Calculated properties

compound  symmetry  method  volume [Å3/atom]
La<sub>4</sub>MgZn<sub>2</sub>Al  R-3m, no. 166  r2SCAN  28.1
Tl<sub>2</sub>ZrI<sub>2</sub>Br<sub>4</sub>  C2/m, no. 12  r2SCAN+rVV10  34.4
AcMn2I8  C2/m  r2SCAN+U+rVV10  46.5
Hf<sub>2</sub>Ni<sub>9</sub>Cu  P4/mmm, no. 123  r2SCAN  12.0
Zr<sub>2</sub>Fe<sub>3</sub>Si<sub>4</sub>  Cmce, no. 64  r2SCAN  13.8
LaPdGa<sub>3</sub>  I4mm, no. 107  r2SCAN  20.0
Zr<sub>2</sub>Ir<sub>5</sub>Ga  Pbam, no. 55  r2SCAN  15.6
CaGa<sub>2</sub>(SeO<sub>3</sub>)<sub>4</sub>  P-1, no. 2  r2SCAN  13.2
CsCuCrCl6  C2  r2SCAN+U+rVV10  28.6
monoclinic C12H13CdNO6S2  P2_1  r2SCAN+rVV10  10.3
V5ZnAl4  P4/mmm  r2SCAN  14.4
C17H19N  P-1  r2SCAN+rVV10  8.6
Mn<sub>3</sub>Fe  I4/mmm, no. 139  r2SCAN  13.3
SrBi15Ti12O48  P1  r2SCAN  12.9
Sr<sub>2</sub>ZnBi<sub>2</sub>  Cmc2<sub>1</sub>, no. 36  r2SCAN+rVV10  33.3
monoclinic sodium ruthenium chloride (Na3RuCl7)  Cm  r2SCAN+rVV10  26.9